formula & symmetry & case & functional & remark & result \\
\hline
Zr$_2$N$_2$AtI & C2/c, #15 & - & r2SCAN+D3(BJ) & - & hole effective mass m$_h$* harmonically averaged over directions 0.362 m_0; mixing enthalpy with respect to Pmmn ZrNAt and Pmmn ZrNI -0.510 meV atom⁻¹ \\
Li$_2$SrPH & Cmcm, #63 & - & vdW-DF-cx & - & hole effective mass m$_h$* harmonically averaged over directions 0.435 m_0 \\
Al5PSb4 & Imm2 & - & WC & - & hole effective mass m$_h$* harmonically averaged over directions 0.300 m_0 \\
Bi$_4$Sb$_2$Se$_4$Te$_5$ & Cm, #8 & - & r2SCAN+rVV10 & - & hole effective mass m$_h$* harmonically averaged over directions 0.241 m_0 \\
AuAlS2 & R-3m & - & DFT-PBEsol & - & hole effective mass m$_h$* harmonically averaged over directions 0.603 m_0; G$_H$ 30.72 GPa; Hill-averaged Young's modulus 82.39 GPa; c$_{11}$ 113.8 GPa; c$_{12}$ 38.75 GPa \\
Rb2ZrCl4Br2 & I4/m & - & DFT-PBEsol & doubtful & hole effective mass m$_h$* harmonically averaged over directions 1.909 m_0 \\
TlGaO$_2$ & Ima2, #46 & - & DFT-r2SCAN & - & hole effective mass m$_h$* harmonically averaged over directions 1.390 m_0 \\
YLu3S3O4 & Amm2 & - & DFT-r2SCAN & - & hole effective mass m$_h$* harmonically averaged over directions 0.811 m_0; mixing enthalpy with respect to Amm2 Y$_4$S$_3$O$_4$ and Amm2 Lu$_4$S$_3$O$_4$ 5.749 meV atom⁻¹ \\
Al2MoO6 & P42/mnm & - & LAK & - & hole effective mass m$_h$* harmonically averaged over directions 1.744 m_0 \\
BaSrLaTaO$_6$ & Cm, #8 & - & SCAN & doubtful & hole effective mass m$_h$* harmonically averaged over directions 3.277 m_0 \\
K$_3$HSe$_2$O$_8$ & C2/m, #12 & - & AM05 & doubtful & hole effective mass m$_h$* harmonically averaged over directions 4.428 m_0 \\
Pb$_5$SSe$_4$ & I4/m, #87 & - & DFT (LDA) & doubtful: the gap is so narrow that the bands may be inverted & hole effective mass m$_h$* harmonically averaged over directions 0.104 m_0 \\
Zn$_4$Hf$_3$SnO$_{12}$ & P$\bar{1}$, #2 & - & LAK & doubtful & hole effective mass m$_h$* harmonically averaged over directions 1.130 m_0 \\
InGaSe2 & P3m1 & sheet, 2 layers & rev-vdW-DF2 & - & hole effective mass m$_h$* harmonically averaged over directions 2.334 m_0 \\
Ba$_2$GeO$_2$S$_2$ & P2$_1$/m, #11 & - & N12 & doubtful & hole effective mass m$_h$* harmonically averaged over directions 1.569 m_0 \\
CoCl3 & C2/m & - & rVV10 & doubtful & hole effective mass m$_h$* harmonically averaged over directions 2.823 m_0 \\